r²SCAN+rVV10 predicts that dicarbonyl(cyclopentadienyl)(ethyl)ruthenium adsorbed on a full inhibitor layer of (dimethylamino)trimethylsilane (bound by SiMe3(NMe2) → SiC5H14N* + ½ H2; 1.9 per nm²) on clean ruthenium (0001) surface (1.57 nm² surface unit cell) has a minimum distance between hydrogen atoms of the molecule and hydrogen atoms of the inhibitors of 2.34 Å, a vertical distance of the precursor's Ru above the undisturbed layer's highest heavy atom of 2.1 Å and a net Bader charge on the adsorbed molecule of -0.01 e.